formula & method & calculated minimum direct band gap [eV] & calculated energy gap including spin-orbit interaction [eV] & theoretical density [g cm⁻³] & signed distance to the hull of all other phases (positive above) [meV/atom] \\
\hline
zinc-blende BSb & hybrid DFT (HSE06) & 3.58 & 1.11 & 6.17 & 300 \\